First-principles data

According to DFT-PBEsol, a neutral silicon-on-titanium antisite (SiTi) in titanium orthosilicate (space group F-43m) (24-atom supercell, elemental reference states) (remark: doubtful) has a formation energy of 1.1 eV.
According to MACE-MPA-0+D3(BJ) (machine-learned potential), a free-standing 2D crystal of Al₄TeSeO₂ (remark: doubtful: it relaxed to a cell whose proportions differ from the given one's by over 8%) has a formation energy of -1.3 eV per atom.
According to HSE06@PBE, BiAsSeTe₂ (space group R3m) (remark: doubtful: the step to a band edge, which was taken from another method's bands, may not hold here) has a calculated band gap of 0.0 eV.
At the PBE+U level, NbHf₂VO₈ (space group C222) shows a magnetic moment of 0.2 μB per atom.
According to DFT (r2SCAN), a (11-20) slab of α-nickel(II) sulfide (film 6.8 angstroms in thickness) has a density of states within about 0.4 eV of the Fermi level of 0.937 states/eV per atom.
According to rev-vdW-DF2, a titanium-on-vanadium substitution (Ti_V) in SbVSe₄ (space group P-6m2) (+2% biaxial strain in the (0001) plane (indexed on the ordered cell), 1 in 4) (remark: doubtful) has a net spin moment of the cell of 3.353 μB.
At the DFT-PBEsol level, SiSn (space group P3m1) shows a lattice constant a of 4.200 Å and a lattice constant c of 21.02 Å.
At the DFT-PBEsol level, a (100) slab of HfNbO₄ (space group I-4m2) (film 6.0 angstroms in thickness) shows a work function of 3.0 eV.